PBEsol on HSE06 geometries predicts that a boron–carbon defect pair (B(Si)–C(Si)) in β-Si3N4 in P6_3/m (charge 0, spin 1/2, about C1 symmetry, nucleus: N with 3 Si at 1.74 to 1.75 Å, 2.76 Å from the atom with the most spin) has an isotropic ¹⁴N hyperfine coupling a of 5.34 MHz, an axial ¹⁴N hyperfine coupling b (A∥ = a + 2b) of 4.93 MHz, a quadrupole coupling eQVzz/h of ¹⁴N of -1.59 MHz and a net spin on the atom (in its Voronoi cell) of 0.092 electrons.